Mn13Cr3O32 (C2/m)
functional: r2SCAN+U
total magnetic moment per atom: 0.9 Bohr magnetons per atom

La6Co2Sb (Immm)
functional: DFT (r2SCAN)
total magnetic moment per atom: 0.0 Bohr magnetons per atom

SrIr2Sb2 (P4/nmm)
functional: DFT (r2SCAN)
total magnetic moment per atom: 0.1 Bohr magnetons per atom

RbMgZrSe3 (P21/m)
functional: r2SCAN+rVV10
total magnetic moment per atom: 0.0 Bohr magnetons per atom

Ti2Ge (P6_3/mmc)
functional: DFT (r2SCAN)
total magnetic moment per atom: 0.0 Bohr magnetons per atom

ZrFeSi (Pnma)
functional: DFT (r2SCAN)
total magnetic moment per atom: 0.7 Bohr magnetons per atom

CrMnNi14 (P4/mmm)
functional: DFT (r2SCAN)
total magnetic moment per atom: 1.0 Bohr magnetons per atom

MnTa3S6 (P6_322)
functional: DFT (r2SCAN)
total magnetic moment per atom: 0.4 Bohr magnetons per atom

Rb2K3RuO6 (C2/m)
functional: DFT (r2SCAN)
total magnetic moment per atom: 0.0 Bohr magnetons per atom

YbAgS2 (I4_1/amd)
functional: DFT (r2SCAN)
total magnetic moment per atom: 0.2 Bohr magnetons per atom

Cs2CaU2O7 (I4/mmm)
functional: r2SCAN+U
total magnetic moment per atom: 0.0 Bohr magnetons per atom

Rb2HgF6 (Fm-3m)
functional: DFT (r2SCAN)
total magnetic moment per atom: 0.0 Bohr magnetons per atom

AlCr2S4 (Fd-3m)
functional: DFT (r2SCAN)
total magnetic moment per atom: 1.0 Bohr magnetons per atom

MgAlVS4 (Imma)
functional: DFT (r2SCAN)
total magnetic moment per atom: 0.0 Bohr magnetons per atom

K2Ce2VS6 (C2/m)
functional: r2SCAN+rVV10
total magnetic moment per atom: 0.3 Bohr magnetons per atom

Y2Sc3Sn2 (C2/m)
functional: DFT (r2SCAN)
total magnetic moment per atom: 0.0 Bohr magnetons per atom